compound	case	method	remark	result
amorphous In-Ga-Zn-O (In:Ga:Zn = 4:1:1)	Ga atom (bonded to 5 O; 2.96 Å from the defect) at an O vacancy holding one H (charge -1; as H on metal; the missing O was bonded to 2 In and 2 Ga; nearest metals Ga at 1.8 Å, Ga at 2.2 Å, In at 2.3 Å, In at 2.3 Å and Ga at 3.4 Å)	LAK on r²SCAN geometries	such values missed their lab check; a learned potential made the glass; the structure isn't a minimum in HSE06; it may ionize in a larger cell; metals trap two of the electrons, and in HSE06 such forms are almost never as stable as charge +1	quadrupole interaction constant C_Q of the ⁷¹Ga nucleus 24.1 MHz
the gas-phase dissociative electron attachment e⁻ + ZrCl4(thf) → ZrCl4⁻ + THF	thf: tetrahydrofuran	B2GP-PLYP-D3(BJ)//ωB97X-D3(BJ)	not checked against measurements	thermochemical threshold at 0 K -0.49 eV
a 5-layer stack of BN in Ab Ca Bc Cb Bc stacking	sites lettered from the bottom, anions in capitals	LDA	not checked against measurements	ΔV (electrostatic potential averaged over atomic sites, layer 2 − layer 1, counted from the bottom) -131.2 mV; ΔV (electrostatic potential averaged over atomic sites, layer 3 − layer 2, counted from the bottom) -145.3 mV; ΔV (electrostatic potential averaged over atomic sites, layer 4 − layer 3, counted from the bottom) -2.6 mV; ΔV (electrostatic potential averaged over atomic sites, layer 5 − layer 4, counted from the bottom) -17.0 mV
amorphous indium gallium oxide with an atomic In:Ga ratio of 1:1	O atom (bonded to 2 In and 2 Ga; to 2 In and 1 Ga without the defect; 2.65 Å from the defect) at interstitial H (charge -1; as H on metal; nearest metals In at 1.9 Å, In at 2.3 Å, In at 2.7 Å, In at 3.2 Å and Ga at 3.4 Å)	LAK on r²SCAN geometries	such values missed their lab check; a learned potential made the glass; usually not the lowest form at this charge	oxygen-17 quadrupolar coupling C_Q -1.86 MHz
polar orthorhombic (Pca21) ZrO2 with Gd on 6.25% of the cation sites and Nb on 6.25% of the cation sites	stress-free, one quasi-random Zr28Gd2Nb2O64 cell, uniform polarization reversal through the tetragonal structure	LDA	not checked against measurements	polarization reversal barrier 28.0 meV per formula unit; energy difference between the reversed and initial states at fixed dopant positions -3.6 meV per formula unit; half of the polarisation reversal 2P_s along the c-axis 55.9 μC cm⁻²
polar orthorhombic (Pca21) HfO2 with Al on 6.25% of the cation sites and compensating vacancies on 1.56% of the O sites	stress-free, one quasi-random Hf30Al2O63 cell, uniform polarization reversal through the tetragonal structure	r²SCAN+rVV10	not checked against measurements; the tetragonal structure is distorted	polarization reversal barrier 60.1 meV per formula unit; energy difference between the reversed and initial states at fixed dopant positions 38.3 meV per formula unit; half of the polarisation reversal 2P_s along the c-axis 44.5 μC cm⁻²
Cu occupying Mo sites at the coincidence-lattice interface of tetragonal MoSi2(110) against Ti-terminated TiN(111)	area per solute 0.71 nm², supercell with 4:9 surface cells, rotation angle 0.1°, in-plane strains in TiN of 0.9% and 0.6%	PBEsol	not checked against measurements; an idealized interface, with no sites tried inside the TiN	solute binding energy at the most stable site relative to a substitutional site in bulk MoSi2, negative if bound -2.18 eV
a free-standing (100) film of 16 cation layers cut from tetragonal (P42/nmc) HfO2	indexed on a 3.6 × 3.6 × 5.2 Å cell, bare	r²SCAN+rVV10	not checked against measurements	mean bond length in cation plane 7 from each surface, averaged over both sides 2.138 Å; mean bond length in cation plane 8 from each surface, averaged over both sides 2.142 Å